DFT results

Calculations on CuZnBi (space group F-43m) with DFT-LDA yield a N(E) within ~0.2 eV of E_F of 0.334 states/eV per atom and an avg. Fermi velocity v_F of 10.48 10⁵ m/s. Calculations on WRu2Zn (space group Fm-3m) with HSE06 hybrid DFT yield a N(E) within ~0.2 eV of E_F of 0.062 states/eV per atom. Calculations on tetragonal Rh2Pt5Ni (space group No. 139) with PBEsol+DMFT yield a maximum PM-phase persistent d-shell moment of 0.678 μB, a largest equal-time local magnetic moment of any d shell of 1.280 μB and a quasiparticle mass renormalization of 1.483. With rSCAN, we obtain for tetragonal TaCsAs2 (space group No. 122) (remark: doubtful: the gap is so narrow that the bands may be inverted) a m_h* (harmonic average over directions) of 0.177 m0. With DFT (PBEsol), we obtain for orthorhombic Ni4Fe (space group No. 71) ((100) biaxial strain, ε = -1.5%) a min. optical phonon freq. at Γ (imag. as negative) of 127.3 cm⁻¹. Calculations on trigonal Bi2Sn2Te5 (space group No. 164) with rVV10 yield a bulk modulus B of 36 GPa. Calculations on In3GaSb4 (space group Pmm2) with DFT-LDA (remark: doubtful: it includes the strain energy of another functional's geometry) yield an E_f of -0.07 eV/atom. With DFT (PBEsol), we obtain for hexagonal PdBaP (space group No. 194) a min. optical phonon freq. at Γ (imag. as negative) of 65.17 cm⁻¹, a ρ_ph(300 K) in the ab plane of 24.77 μΩ-cm, an electron-phonon coupling parameter of 0.550 and an electronic mean free path ℓ at 300 K of 4.703 nm.